First-principles data

- Cu15Nb2V3Se20 (#111): DFT (r2SCAN) energy separation between the two highest valence bands 0.00 eV
- K6Po2O (#164): r2SCAN+rVV10 energy separation between the two highest valence bands 0.00 eV
- Cs2TiSe3 (#12): r2SCAN+rVV10 energy separation between the two highest valence bands 0.01 eV
- CaTeO3 (#62): DFT (r2SCAN) energy separation between the two highest valence bands 0.00 eV
- RbKPoSe4 (#8): r2SCAN+rVV10 energy separation between the two highest valence bands 0.65 eV
- TlDyS2 (#166): r2SCAN+rVV10 energy separation between the two highest valence bands 1.04 eV
- GaSiPS (#156): r2SCAN+rVV10 energy separation between the two highest valence bands 1.33 eV
- Li3CaVN3 (#148): DFT (r2SCAN) energy separation between the two highest valence bands 0.12 eV
- Fr2LiTlCl6 (#225): r2SCAN+rVV10 energy separation between the two highest valence bands 0.00 eV
- Fr3Br2Cl (#164): r2SCAN+rVV10 energy separation between the two highest valence bands 0.00 eV
- Rb2SnW3O12 (C2): DFT (r2SCAN) energy separation between the two highest valence bands 0.01 eV
- cubic Sr2MgWO6: DFT (r2SCAN) energy separation between the two highest valence bands 0.00 eV